Task: estimate the PBEsol result for Mo Σ7 (321)[-111] symmetric tilt GB (bcc) containing Ar (0.93 nm² per solute atom) (remark: the same calculation in r2SCAN missed its lab check).
Answer: E_seg at the most favorable segregation site, relative to a substitutional site in bulk Mo (negative if bound) -1.76 eV